r²SCAN+rVV10 gives cubic NaBr(110) on orthorhombic Zn2SnO4(010) [spinel (110)] a work of separation of 0.855 J/m², a shortest distance across of 2.21 Å and an interface dipole of -0.366 eV.
r²SCAN+rVV10 predicts that cubic SrTiO3(110) on cubic Y2O3(110) has a work of separation of 1.32 J/m², a shortest distance across of 2.18 Å and an interface dipole of 1.88 eV.
r²SCAN, for its lowest face predicts that Hf2OsZn intermetallic (Fm-3m) has a surface energy of 1.82 J/m² and a work function of 4.30 eV.
HSE06 with r²SCAN's spin-orbit shift predicts that Sb2Te2Se on antimonene has a calculated lower sheet's gap of 1.47 eV and a calculated upper sheet's gap of 0.762 eV.